First-principles data

Q: What does DFT-r2SCAN give for DyPtGa$_{2}$ [Cmcm]?
A: The ΔH$_{f}$ is -1.03 eV/atom.

Q: What does DFT-r2SCAN give for Ti$_{16}$Cu$_{32}$H [Fmm2] (spin-restricted)?
A: The ΔH$_{f}$ is -0.10 eV/atom.

Q: What does r2SCAN+rVV10 give for BiZrO$_{4}$ [P-1]?
A: The ΔH$_{f}$ is -2.45 eV/atom.

Task: estimate the HSE06+D3 result for DyBiSe$_{3}$ [R3m].
Answer: ΔH$_{f}$ -1.26 eV/atom